Simulation summary

According to r2SCAN+D4 with spin-orbit coupling, ordered Ag₂I₀.₅Cl₂.₅ [C2/m] (element: I) has an I EFG V_zz of 184.02 10²¹ V/m², an I quadrupolar asymmetry parameter η_Q of 0.02, a ¹²⁷I nuclear quadrupole coupling constant of 3061.3 MHz and a frequency of the upper ¹²⁷I NQR line of 918.3 MHz.

According to r2SCAN+rVV10, InI₂Br [I4/mmm] has an I EFG V_zz of 86.19 10²¹ V/m², an I quadrupolar asymmetry parameter η_Q of 0.00 and a frequency of the upper ¹²⁷I NQR line of 430.2 MHz.

At the r2SCAN+D4 level, AgICl₄ [I4/mcm] shows an I EFG V_zz of -179.88 10²¹ V/m², an I quadrupolar asymmetry parameter η_Q of 0.03 and a frequency of the upper ¹²⁷I NQR line of 897.6 MHz.

At the r2SCAN level, AuIBr₂Cl₂ [P-1] shows an I EFG V_zz of 189.12 10²¹ V/m², an I quadrupolar asymmetry parameter η_Q of 0.11 and a frequency of the upper ¹²⁷I NQR line of 941.3 MHz.

According to r2SCAN+D4, hydrogen iodide (HI) [P-4] (element: I) has an I EFG V_zz of 96.09 10²¹ V/m², an I quadrupolar asymmetry parameter η_Q of 0.17, a ¹²⁷I nuclear quadrupole coupling constant of 1598.5 MHz and a frequency of the upper ¹²⁷I NQR line of 476.7 MHz.

At the r2SCAN level, TeICl [P2₁/m] shows an I EFG V_zz of 102.45 10²¹ V/m², an I quadrupolar asymmetry parameter η_Q of 0.03 and a frequency of the upper ¹²⁷I NQR line of 511.2 MHz.

At the r2SCAN+rVV10 level, AlGeI₄Br₂ [I-42m] shows an I EFG V_zz of 91.96 10²¹ V/m², an I quadrupolar asymmetry parameter η_Q of 0.04 and a frequency of the upper ¹²⁷I NQR line of 458.8 MHz.

According to r2SCAN+D4, TeI [C2/m] has an I EFG V_zz of 116.34 10²¹ V/m², an I quadrupolar asymmetry parameter η_Q of 0.10 and a frequency of the upper ¹²⁷I NQR line of 579.5 MHz.

At the r2SCAN level, Ta₃SeI₇ [P6₃mc] shows an I EFG V_zz of -30.32 10²¹ V/m², an I quadrupolar asymmetry parameter η_Q of 0.93 and a frequency of the upper ¹²⁷I NQR line of 134.9 MHz.

According to r2SCAN, PbPtI₆ [P312] has an I EFG V_zz of 78.13 10²¹ V/m², an I quadrupolar asymmetry parameter η_Q of 0.50 and a ¹²⁷I nuclear quadrupole coupling constant of 1299.7 MHz.

At the r2SCAN+D4 level, NH4ICl2 [P-421m] shows an I EFG V_zz of 180.19 10²¹ V/m², an I quadrupolar asymmetry parameter η_Q of 0.02 and a frequency of the upper ¹²⁷I NQR line of 899.2 MHz.

At the r2SCAN+rVV10 level, aluminum iodide (AlI₃) [P2₁/c] shows an I EFG V_zz of 52.29 10²¹ V/m², an I quadrupolar asymmetry parameter η_Q of 0.02 and a frequency of the upper ¹²⁷I NQR line of 260.9 MHz.

At the r2SCAN level, TaICl₆ [C2] shows an I EFG V_zz of 192.69 10²¹ V/m², an I quadrupolar asymmetry parameter η_Q of 0.00 and a frequency of the upper ¹²⁷I NQR line of 961.7 MHz.

According to r2SCAN+rVV10, indium(I) iodide (InI) [Cmcm] has an I EFG V_zz of 1.42 10²¹ V/m², an I quadrupolar asymmetry parameter η_Q of 0.55 and a frequency of the upper ¹²⁷I NQR line of 6.70 MHz.

At the r2SCAN level, AuTeI [P2₁/c] shows an I EFG V_zz of 65.50 10²¹ V/m², an I quadrupolar asymmetry parameter η_Q of 0.02 and a frequency of the upper ¹²⁷I NQR line of 326.9 MHz.

At the r2SCAN+rVV10 level, CuInI₄ [P-43m] shows an I EFG V_zz of 73.14 10²¹ V/m², an I quadrupolar asymmetry parameter η_Q of 0.00 and a frequency of the upper ¹²⁷I NQR line of 365.0 MHz.